formula  symmetry  theory  result  expt.
Co1 S1 Se1  Pmn2₁  r2SCAN  volumetric mass density 5.92 g/cm3; formation energy with respect to competing phases 22 meV per atom; atomisation energy per atom 3.77 eV atom⁻¹; Fermi-level density of states 0.28 per eV per atom  -
potassium hexafluoromolybdate(III)  Fm-3m  r2SCAN+U  volumetric mass density 2.96 g/cm3; formation energy with respect to competing phases 55 meV per atom  density = 3.23 g/cm³ ((NH4)3FeF6 type)
H6 Ni2 Th1  P6/mmm  r2SCAN  volumetric mass density 8.22 g/cm3; atomisation energy per atom 3.65 eV atom⁻¹; Fermi-level density of states 0.259 per eV per atom  -
C2ONSF  Pca21  r2SCAN+D4  volumetric mass density 1.82 g/cm3; formation energy with respect to competing phases 267 meV per atom  -
Ag2 Al1 In1 Te4  I-4  r2SCAN+rVV10  volumetric mass density 5.65 g/cm3; formation energy with respect to competing phases 0 meV per atom; atomisation energy per atom 3.19 eV atom⁻¹  -
Al12 Ca1 O27 Si4  P-3  r2SCAN+rVV10  volumetric mass density 3.89 g/cm3; formation energy with respect to competing phases 24 meV per atom; atomisation energy per atom 6.55 eV atom⁻¹  -
Ge1 Ir1 Y1  Pnma  r2SCAN  volumetric mass density 10.49 g/cm3; formation energy with respect to competing phases -34 meV per atom; atomisation energy per atom 6.06 eV atom⁻¹; Fermi-level density of states 0.32 per eV per atom  -
Zr3Ti2Si3  P63/mcm  r2SCAN  volumetric mass density 5.37 g/cm3; formation energy with respect to competing phases -3 meV per atom; atomisation energy per atom 5.94 eV atom⁻¹; Fermi-level density of states 0.40 per eV per atom  -
Ti4TaB6  Cmmm  r2SCAN  volumetric mass density 6.52 g/cm3; formation energy with respect to competing phases 41 meV per atom; atomisation energy per atom 6.73 eV atom⁻¹; Fermi-level density of states 0.41 per eV per atom  -
P4O7Se  P-1  r2SCAN+D4  volumetric mass density 2.75 g/cm3; formation energy with respect to competing phases 100 meV per atom  -
molybdenum(III) metaphosphate  Cc  r2SCAN+U  volumetric mass density 3.24 g/cm3; formation energy with respect to competing phases -80 meV per atom  -
Cs2 O13 V5  I4mm  r2SCAN+U  volumetric mass density 3.38 g/cm3; formation energy with respect to competing phases -2 meV per atom  density = 3.39 g/cm³ (tetragonal)
Hf1 Ir1 Sn1  P-62m  r2SCAN  volumetric mass density 14.31 g/cm3; formation energy with respect to competing phases 45 meV per atom; atomisation energy per atom 6.34 eV atom⁻¹; Fermi-level density of states 0.17 per eV per atom  -
sarcopside-type nickel phosphate  -  r2SCAN+U+rVV10  volumetric mass density 4.44 g/cm3; formation energy with respect to competing phases -24 meV per atom  -
Cu1 Ni9 O10  P-1  r2SCAN+U  volumetric mass density 6.80 g/cm3; formation energy with respect to competing phases 26 meV per atom  -
Ta1 Te4 Ti1  P-3m1  r2SCAN+rVV10  volumetric mass density 7.49 g/cm3; formation energy with respect to competing phases 19 meV per atom; atomisation energy per atom 4.49 eV atom⁻¹; Fermi-level density of states 0.60 per eV per atom  -
Ni1 Pt8  I4/mmm  r2SCAN  volumetric mass density 20.03 g/cm3; formation energy with respect to competing phases 1 meV per atom; atomisation energy per atom 5.61 eV atom⁻¹; Fermi-level density of states 1.03 per eV per atom  -
Ir3 Mg1 Ti2  P4/mmm  r2SCAN  volumetric mass density 12.87 g/cm3; formation energy with respect to competing phases 35 meV per atom; atomisation energy per atom 6.27 eV atom⁻¹; Fermi-level density of states 0.51 per eV per atom  -
alpha-quartz silica  -  r2SCAN+rVV10  volumetric mass density 2.71 g/cm3; formation energy with respect to competing phases -378 meV per atom; atomisation energy per atom 6.56 eV atom⁻¹  density = 2.65 g/cm³ (β-quartz (low-temperature, trigonal), 298 K), cohesive energy = 1851 kJ/mol, or 6.395 eV per atom (quartz, 0 K)
Ca1 Pb1 Te2  P4/nmm  r2SCAN+rVV10  volumetric mass density 6.27 g/cm3; atomisation energy per atom 3.78 eV atom⁻¹  -
C3 Hf2 Mo2  R-3m  r2SCAN  volumetric mass density 11.19 g/cm3; formation energy with respect to competing phases 42 meV per atom; atomisation energy per atom 7.32 eV atom⁻¹; Fermi-level density of states 0.37 per eV per atom  -
fcc iron monohydride  -  r2SCAN  volumetric mass density 6.92 g/cm3; formation energy with respect to competing phases 60 meV per atom; atomisation energy per atom 3.44 eV atom⁻¹; Fermi-level density of states 0.39 per eV per atom  -
2H-copper scandium oxide  -  r2SCAN  volumetric mass density 4.59 g/cm3; formation energy with respect to competing phases 12 meV per atom; atomisation energy per atom 5.99 eV atom⁻¹  -
Mo1 O8 Y2 Zr1  I-4  r2SCAN  volumetric mass density 5.47 g/cm3; formation energy with respect to competing phases 17 meV per atom; atomisation energy per atom 6.85 eV atom⁻¹  -